r2SCAN+U predicts that tetragonal Ba2HfVO6 (I4/mmm) has a modulus of rigidity of 107 GPa, an E of 265 GPa, a Poisson's ratio σ of 0.24, a mass density of 7.44 g/cm^3, a bulk modulus of 169 GPa and an A^U of 0.03.

r2SCAN+rVV10 gives orthorhombic CaAu2SnSe4 (I222) a principal EFG component V_zz at the Ca site of -2.38 ×10²¹ V/m², an electric field gradient asymmetry η at the calcium nucleus of 0.22, an absolute value of the nuclear quadrupole coupling constant of calcium of 2.35 MHz, a highest ν_NQR(Ca) of 0.501 MHz, a principal EFG component V_zz at the Sn site of 3.75 ×10²¹ V/m² and an electric field gradient asymmetry η at the tin nucleus of 0.56.

DFT (r2SCAN) gives tetragonal BaZnAsF (P4/nmm) a ⟨q_Bader⟩(Ba) of 1.56 e, a ⟨q_Bader⟩(Zn) of 0.53 e, a ⟨q_Bader⟩(As) of -1.23 e and a ⟨q_Bader⟩(F) of -0.86 e.

r2SCAN+rVV10 predicts that monoclinic Sr2LaInTe4 (P2/m) has an energy spacing of the two uppermost valence bands of 1.33 eV.

DFT (r2SCAN) gives orthorhombic GdFe6Sn6 (Cmcm) a K_0 of 101 GPa.

DFT (r2SCAN) predicts that Np-237 Mossbauer data on hexagonal neptunium trifluoride (NpF3) (P6_3/mmc) has an isomer shift at Np nuclei (NpAl2 standard) of 39 mm/s.

DFT (r2SCAN) gives tetragonal Ta2FeNi9 (P4/mmm) an ε_1 at 633 nm of 3.0 and an imaginary part of the relative permittivity at 633 nm of 36.

DFT (r2SCAN) predicts that tetragonal Hf9In2Ga (P4/mmm) has a first-neighbor distance r(Hf–Ga) of 3.03 Å, a NN Hf–Hf separation of 3.03 Å and a first-neighbor distance r(Hf–In) of 3.10 Å.